{"compound": "radium platinum chloride RaPtCl6", "space_group": "R-3m", "method": "HSE06 hybrid DFT", "lattice parameter a [Å]": 9.711, "c-axis lattice parameter [Å]": 8.148, "mass density [g cm⁻³]": 4.745, "average nearest-neighbour interatomic distance [Å]": 2.440, "average nearest-neighbor distance for chlorine atoms [Å]": 2.319}
{"compound": "lanthanum palladium silver silicide La2Pd4AgSi3", "space_group": "P-4m2", "system": "antimony atom occupying a silicon lattice site (Sb_Si) (4-fold site), substituted fraction x = 1/12", "method": "r2SCAN meta-GGA", "substitution energy [eV]": -0.73}
{"compound": "TaNbSi2P2", "space_group": "P4mm", "system": "neutral silicon vacancy (V_Si), 24-atom cell, μ_i = μ_i(pure element)", "method": "HSE06 hybrid DFT", "remark": "doubtful: it includes the strain energy of another functional's geometry", "energy of formation [eV]": 1.91}
{"compound": "chromium rhodium arsenide CrRhAs", "space_group": "P31m", "system": "copper atom occupying a chromium lattice site (Cu_Cr), substituted fraction x = 1/9", "method": "r2SCAN meta-GGA", "remark": "not the ground state", "substitution energy [eV]": 0.60}
{"compound": "potassium mercury selenide KHgSe", "space_group": "C2/m", "system": "(001) face, t_film = 21.7 Å", "method": "rSCAN", "electron affinity [eV]": 2.47}
{"compound": "Ta-Nb compound TaNb2", "space_group": "I4/mmm", "system": "(001) face, t_film = 14.8 Å", "method": "r2SCAN+SOC", "work function Φ [eV]": 3.62}
{"compound": "Ni-Cu-In compound Ni4CuIn", "space_group": "F-43m", "system": "zinc atom occupying a nickel lattice site (Zn_Ni), substituted fraction x = 1/16", "method": "rSCAN", "remark": "not the ground state; doubtful: it includes the strain energy of another functional's geometry", "substitution energy [eV]": -0.18}
{"compound": "Rh-Sn compound RhSn", "space_group": "P-3m1", "system": "cobalt atom occupying a rhodium lattice site (Co_Rh), substituted fraction x = 1/18", "method": "MACE-MPA-0 (machine-learned potential)", "substitution energy [eV]": 1.01}
{"compound": "barium iron nitride Ba3FeN3", "space_group": "P63/m", "method": "HSE12s", "largest on-site spin moment [μ_B]": 2.155}
{"compound": "InGaNAs", "space_group": "Pmc21", "method": "PET-OMAD-S (machine-learned potential)", "volume [A^3/atom]": 18.6}
{"compound": "trilithium tantalate", "space_group": "C2/m", "system": "neutral oxygen vacancy (V_O) (next to 5 Li and 1 Ta), 48-atom cell, μ_i = μ_i(pure element)", "method": "r2SCAN meta-GGA", "energy of formation [eV]": 6.23}
{"compound": "6R-tantalum(IV) selenide", "system": "aluminum atom occupying a tantalum lattice site (Al_Ta) (site 1 of 2), substituted fraction x = 1/8", "method": "SOGGA", "remark": "doubtful: it includes the strain energy of another functional's geometry", "substitution energy [eV]": 1.01}
{"compound": "beryllium mercury sulfide BeHgS2", "space_group": "R3m", "system": "(11-20) face, t_film = 5.6 Å", "method": "HSE06 hybrid DFT", "calculated bandgap energy [eV]": 2.71}
{"compound": "As2PS6", "space_group": "P-31m", "method": "r2SCAN+rVV10", "volume [A^3/atom]": 20.3}
{"compound": "ilmenite-type ZnGeO3", "space_group": "R-3", "system": "Cr substituting for Zn, 1 in 8", "method": "mTASK", "net spin magnetization integrated over the cell [μ_B]": 3.995, "largest on-site spin moment [μ_B]": 3.854}
{"compound": "L12 Pt3In", "method": "WC", "density of states within about 0.4 eV of the Fermi energy [states/eV per atom]": 0.715}